hexagonal KGaSi (P-6m2)
functional: AK13
remark: doubtful
directionally averaged hole effective mass (harmonic mean): 0.193 m₀

tetragonal ordered Ga₀.₈Al₀.₂P₀.₈As₀.₂ (I-4m2)
functional: r2SCAN
directionally averaged hole effective mass (harmonic mean): 0.254 m₀